First-principles data

| crystal | symmetry | method | result |
|---|---|---|---|
| ordered Cu2Br0.5Cl2.5 | No. 59 | r2SCAN+U | Bader partial charge averaged over Cu sites 0.81 e; Bader partial charge averaged over Br sites -0.48 e; Bader partial charge averaged over Cl sites -0.56 e |
| C3H7Br2NO2Pb | P21/c | r2SCAN+rVV10 | electron effective mass along a 0.15 m0; effective electron mass in the b direction 1.5 m0; electron effective mass perpendicular to the ab plane 2.7 m0 |
| AlGa2Hf3Ir2Ni | No. 38 | r²SCAN | interband contribution to ε2 at 3 eV 20; interband contribution to ε2 at 5 eV 15 |
| Pt2RhY5 | No. 55 | r²SCAN | optical absorption per unit volume of a small spherical particle in water between 400 and 700 nm 22 μm²/μm³; optical absorption per unit volume of a small spherical particle in water between 700 and 1350 nm 5.8 μm²/μm³ |